Simulation summary

Within LAK on r²SCAN geometries, a Ga atom (bonded to 4 O; 3.23 Å from the defect) at interstitial H (charge +1; as a hydroxyl; nearest metals Zn at 2.6 Å, Ga at 2.6 Å, Zn at 2.7 Å, In at 2.8 Å and In at 3.2 Å) in amorphous InGaZnO4 quenched at 3 K/ps (remark: such values missed their lab check; a learned potential made the glass; includes a lasting rearrangement of the glass) is found to have a ⁷¹Ga QCC (C_Q) of 20.6 MHz.